{"compound": "Si–C bond cleavage in the SiC or SiCO cluster model SiF3-CH2Si(OH)3 by F⁻ in aqueous solution", "system": "microsolvated by 3 extra waters, 1 mol/L etchant, associative route", "method": "ωB97M-V/SMD//B3LYP-D4", "remark": "this method missed its lab check", "gas-phase electronic energy component of the Gibbs free energy of activation at 25 °C [kJ mol⁻¹]": 168.3, "ΔΔG‡_solv (continuum model, 25 °C) [kJ mol⁻¹]": -35.4, "zero-point correction to the Gibbs free energy barrier at 25 °C [kJ mol⁻¹]": -12.5, "thermal enthalpy term ΔH‡_therm of the Gibbs energy of activation at 25 °C [kJ mol⁻¹]": -2.0, "entropic component of the activation free energy (−TΔS, 25 °C) [kJ mol⁻¹]": 3.1}
{"compound": "aqueous cleavage of the Si-H bond of SiF3-H by HF with H3O⁺", "system": "associative mechanism, 3 additional explicit waters, preformed etchant complex at 1 mol/L", "method": "ωB97M-V/SMD//B3LYP-D4", "remark": "this method missed its lab check", "gas-phase electronic energy component of the Gibbs free energy of activation at 25 °C [kJ mol⁻¹]": 87.2, "ΔΔG‡_solv (continuum model, 25 °C) [kJ mol⁻¹]": -79.7, "zero-point correction to the Gibbs free energy barrier at 25 °C [kJ mol⁻¹]": 12.2, "thermal enthalpy term ΔH‡_therm of the Gibbs energy of activation at 25 °C [kJ mol⁻¹]": -0.3, "entropic component of the activation free energy (−TΔS, 25 °C) [kJ mol⁻¹]": 52.6}
{"compound": "Ge-Ge bond cleavage in GeH2(GeH3)-GeH3 (a cluster model of germanium) by HF2⁻ in aqueous solution", "system": "1 extra explicit H2O, etchant concentration 1 mol/L, direct, adduct-free", "method": "ωB97M-V/SMD//B3LYP-D4", "remark": "this method missed its lab check; a lower path may exist; with so few waters the barrier may be far off; ωB97M-V's barriers for Ge and SiGe are far above those from measured etch rates", "gas-phase electronic energy component of the Gibbs free energy of activation at 25 °C [kJ mol⁻¹]": 38.2, "ΔΔG‡_solv (continuum model, 25 °C) [kJ mol⁻¹]": 61.9, "zero-point correction to the Gibbs free energy barrier at 25 °C [kJ mol⁻¹]": -2.7, "thermal enthalpy term ΔH‡_therm of the Gibbs energy of activation at 25 °C [kJ mol⁻¹]": 3.9, "entropic component of the activation free energy (−TΔS, 25 °C) [kJ mol⁻¹]": 39.7}
{"compound": "aqueous-phase scission of the silicon–germanium bond in SiH(GeH3)F-GeH3 (a molecular model for SiGe) by the OH⁻ ion", "system": "microsolvated by 3 extra waters, 1 mol/L etchant, associative route", "method": "ωB97M-V/SMD//B3LYP-D4", "remark": "this method missed its lab check; ωB97M-V's barriers for Ge and SiGe are far above those from measured etch rates", "gas-phase electronic energy component of the Gibbs free energy of activation at 25 °C [kJ mol⁻¹]": -61.7, "ΔΔG‡_solv (continuum model, 25 °C) [kJ mol⁻¹]": 37.4, "zero-point correction to the Gibbs free energy barrier at 25 °C [kJ mol⁻¹]": 1.5, "thermal enthalpy term ΔH‡_therm of the Gibbs energy of activation at 25 °C [kJ mol⁻¹]": -1.8}
{"compound": "H3PO4-mediated Si–Ge bond hydrolysis in Si(GeH3)2(OH)–GeH3 (SiGe cluster model) in water", "system": "reactants plus 3 explicit H2O, etchant conc. 1 M, direct non-adduct route", "method": "ωB97M-V/SMD//B3LYP-D4", "remark": "this method missed its lab check; ωB97M-V's barriers for Ge and SiGe are far above those from measured etch rates", "gas-phase electronic energy component of the Gibbs free energy of activation at 25 °C [kJ mol⁻¹]": 27.1, "ΔΔG‡_solv (continuum model, 25 °C) [kJ mol⁻¹]": 6.1, "zero-point correction to the Gibbs free energy barrier at 25 °C [kJ mol⁻¹]": 1.5, "thermal enthalpy term ΔH‡_therm of the Gibbs energy of activation at 25 °C [kJ mol⁻¹]": -3.5, "entropic component of the activation free energy (−TΔS, 25 °C) [kJ mol⁻¹]": 65.3}
{"compound": "Si-Cl bond cleavage in Si(SiH3)3-Cl (cluster model of halogen-etched Si) by aqueous HF2⁻", "system": "etchant at 1 mol/L, no additional explicit waters, associative path", "method": "ωB97M-V/SMD//B3LYP-D4", "remark": "this method missed its lab check; rough, as its top isn't a saddle; with so few waters the barrier may be far off", "gas-phase electronic energy component of the Gibbs free energy of activation at 25 °C [kJ mol⁻¹]": -79.4, "ΔΔG‡_solv (continuum model, 25 °C) [kJ mol⁻¹]": 66.9, "zero-point correction to the Gibbs free energy barrier at 25 °C [kJ mol⁻¹]": 4.1, "thermal enthalpy term ΔH‡_therm of the Gibbs energy of activation at 25 °C [kJ mol⁻¹]": 3.4, "entropic component of the activation free energy (−TΔS, 25 °C) [kJ mol⁻¹]": 29.2}
{"compound": "HO2⁻-mediated Si–H bond oxidation of the Si model cluster SiH(SiH3)F–H in water", "system": "microsolvated by 3 additional H2O, c(etchant) = 1 mol/L, oxidation in multiple steps", "method": "ωB97M-V/SMD//B3LYP-D4", "remark": "this method missed its lab check; probably too high, as this functional overestimates saddles with a long O-O bond", "gas-phase electronic energy component of the Gibbs free energy of activation at 25 °C [kJ mol⁻¹]": 65.6, "ΔΔG‡_solv (continuum model, 25 °C) [kJ mol⁻¹]": 13.5, "zero-point correction to the Gibbs free energy barrier at 25 °C [kJ mol⁻¹]": -8.4, "thermal enthalpy term ΔH‡_therm of the Gibbs energy of activation at 25 °C [kJ mol⁻¹]": -0.8, "entropic component of the activation free energy (−TΔS, 25 °C) [kJ mol⁻¹]": 2.5}
{"compound": "Si–Si bond breaking by HF attack on Si(OH)3-SiF3 in water (cluster model for Si)", "system": "microsolvated by 3 extra waters, 1 mol/L etchant, associative route", "method": "ωB97M-V/SMD//B3LYP-D4", "remark": "this method missed its lab check", "gas-phase electronic energy component of the Gibbs free energy of activation at 25 °C [kJ mol⁻¹]": -9.9, "ΔΔG‡_solv (continuum model, 25 °C) [kJ mol⁻¹]": -23.9, "zero-point correction to the Gibbs free energy barrier at 25 °C [kJ mol⁻¹]": 13.3, "thermal enthalpy term ΔH‡_therm of the Gibbs energy of activation at 25 °C [kJ mol⁻¹]": -2.2, "entropic component of the activation free energy (−TΔS, 25 °C) [kJ mol⁻¹]": 56.5}
{"compound": "acid hydrolysis of the Si-H bond of SiH2(GeH3)-H (a cluster model of SiGe) with H3O⁺ in aqueous solution", "system": "reactants plus 3 explicit H2O, etchant conc. 1 M, direct non-adduct route", "method": "ωB97M-V/SMD//B3LYP-D4", "remark": "this method missed its lab check; probably too high, as the hydronium must stay beside the bond", "gas-phase electronic energy component of the Gibbs free energy of activation at 25 °C [kJ mol⁻¹]": 60.1, "ΔΔG‡_solv (continuum model, 25 °C) [kJ mol⁻¹]": 18.0, "zero-point correction to the Gibbs free energy barrier at 25 °C [kJ mol⁻¹]": 3.8, "thermal enthalpy term ΔH‡_therm of the Gibbs energy of activation at 25 °C [kJ mol⁻¹]": -2.8, "entropic component of the activation free energy (−TΔS, 25 °C) [kJ mol⁻¹]": 53.6}
{"compound": "aqueous acid attack by H3O⁺ on cluster-modeled SiO2 (Si(OSiH3)(OH)2-OSiH3) with hydrolytic Si-O bond rupture", "system": "microsolvated by 4 extra waters, 1 mol/L etchant, associative route", "method": "ωB97M-V/SMD//B3LYP-D4", "remark": "this method missed its lab check; probably too high, as the hydronium must stay beside the bond", "gas-phase electronic energy component of the Gibbs free energy of activation at 25 °C [kJ mol⁻¹]": -31.2, "ΔΔG‡_solv (continuum model, 25 °C) [kJ mol⁻¹]": 44.2, "zero-point correction to the Gibbs free energy barrier at 25 °C [kJ mol⁻¹]": 5.3, "thermal enthalpy term ΔH‡_therm of the Gibbs energy of activation at 25 °C [kJ mol⁻¹]": -5.6, "entropic component of the activation free energy (−TΔS, 25 °C) [kJ mol⁻¹]": 68.5}
{"compound": "aqueous acid attack by H3O⁺ on cluster-modeled Ga2O3 (GaF2(H2O)-OGa(OH)2(H2O)) with hydrolytic Ga-O bond rupture", "system": "3 additional explicit water molecules, 1 M etchant, hydrolysis", "method": "ωB97M-V/SMD//B3LYP-D4", "remark": "this method missed its lab check; the metal has fewer neighbors than in many solids, so may react far more easily than its film; the metal may hold too few waters; ωB97M-V's barriers on metals are below measured ones; forms with a further bridge, which can be much lower, were left out", "gas-phase electronic energy component of the Gibbs free energy of activation at 25 °C [kJ mol⁻¹]": 68.8, "ΔΔG‡_solv (continuum model, 25 °C) [kJ mol⁻¹]": -27.5, "zero-point correction to the Gibbs free energy barrier at 25 °C [kJ mol⁻¹]": 1.9, "thermal enthalpy term ΔH‡_therm of the Gibbs energy of activation at 25 °C [kJ mol⁻¹]": -4.7, "entropic component of the activation free energy (−TΔS, 25 °C) [kJ mol⁻¹]": 9.7}
{"compound": "aqueous reaction SiF3-NHSiH3 + OH⁻ (Si–N scission, SiN_x cluster model)", "system": "microsolvated by 4 extra waters, 1 mol/L etchant, associative route", "method": "ωB97M-V/SMD//B3LYP-D4", "remark": "this method missed its lab check; ωB97M-V's Si-N barriers are far below those from measured etch rates", "gas-phase electronic energy component of the Gibbs free energy of activation at 25 °C [kJ mol⁻¹]": 98.0, "ΔΔG‡_solv (continuum model, 25 °C) [kJ mol⁻¹]": -24.5, "zero-point correction to the Gibbs free energy barrier at 25 °C [kJ mol⁻¹]": -13.6, "thermal enthalpy term ΔH‡_therm of the Gibbs energy of activation at 25 °C [kJ mol⁻¹]": -1.7, "entropic component of the activation free energy (−TΔS, 25 °C) [kJ mol⁻¹]": 1.7}
{"compound": "cleavage of the Sc–N bond by H3PO4 in water for the Sc(OH)F(H2O)-NHSc(OH)2(H2O) cluster model of ScN", "system": "3 added explicit waters, c(etchant) = 1 mol/L, via initial addition of the new group to the metal", "method": "ωB97M-V/SMD//B3LYP-D4", "remark": "this method missed its lab check; the metal has fewer neighbors than in many solids, so may react far more easily than its film; the metal may hold too few waters; ωB97M-V's barriers on metals are below measured ones; forms with a further bridge, which can be much lower, were left out", "gas-phase electronic energy component of the Gibbs free energy of activation at 25 °C [kJ mol⁻¹]": 12.4, "ΔΔG‡_solv (continuum model, 25 °C) [kJ mol⁻¹]": 39.9, "zero-point correction to the Gibbs free energy barrier at 25 °C [kJ mol⁻¹]": 1.1, "thermal enthalpy term ΔH‡_therm of the Gibbs energy of activation at 25 °C [kJ mol⁻¹]": -3.2, "entropic component of the activation free energy (−TΔS, 25 °C) [kJ mol⁻¹]": 4.3}
{"compound": "the aqueous oxidation of the Si-Ge bond of SiH2(GeH3)-GeH3 (a cluster model of SiGe) by HO2⁻", "system": "4 further explicit waters, etchant at 1 mol/L, multistep oxidation", "method": "ωB97M-V/SMD//B3LYP-D4", "remark": "this method missed its lab check; ωB97M-V's barriers for Ge and SiGe are far above those from measured etch rates", "gas-phase electronic energy component of the Gibbs free energy of activation at 25 °C [kJ mol⁻¹]": -73.1, "ΔΔG‡_solv (continuum model, 25 °C) [kJ mol⁻¹]": 74.3, "zero-point correction to the Gibbs free energy barrier at 25 °C [kJ mol⁻¹]": -0.2, "thermal enthalpy term ΔH‡_therm of the Gibbs energy of activation at 25 °C [kJ mol⁻¹]": 3.7, "entropic component of the activation free energy (−TΔS, 25 °C) [kJ mol⁻¹]": 45.4}
{"compound": "aqueous wet-etch step in which HF breaks the Si-Cl bond of Si(SiH3)3-Cl (a cluster model for silicon previously etched with a halogen)", "system": "1 further explicit water, etchant at 1 mol/L, associative path", "method": "ωB97M-V/SMD//B3LYP-D4", "remark": "this method missed its lab check", "gas-phase electronic energy component of the Gibbs free energy of activation at 25 °C [kJ mol⁻¹]": 91.5, "ΔΔG‡_solv (continuum model, 25 °C) [kJ mol⁻¹]": -102.3, "zero-point correction to the Gibbs free energy barrier at 25 °C [kJ mol⁻¹]": 10.6, "thermal enthalpy term ΔH‡_therm of the Gibbs energy of activation at 25 °C [kJ mol⁻¹]": 1.4, "entropic component of the activation free energy (−TΔS, 25 °C) [kJ mol⁻¹]": 41.0}
{"compound": "Ge–Si bond oxidation by peracetic acid in water (Ge(GeH3)(SiH3)(OH)–SiH3 cluster model of SiGe)", "system": "microsolvated by 3 additional H2O, c(etchant) = 1 mol/L, oxidation in multiple steps", "method": "ωB97M-V/SMD//B3LYP-D4", "remark": "this method missed its lab check; the vibrations don't confirm a saddle; ωB97M-V's barriers for Ge and SiGe are far above those from measured etch rates", "gas-phase electronic energy component of the Gibbs free energy of activation at 25 °C [kJ mol⁻¹]": 7.9, "ΔΔG‡_solv (continuum model, 25 °C) [kJ mol⁻¹]": 1.8, "zero-point correction to the Gibbs free energy barrier at 25 °C [kJ mol⁻¹]": 5.6, "thermal enthalpy term ΔH‡_therm of the Gibbs energy of activation at 25 °C [kJ mol⁻¹]": -2.6}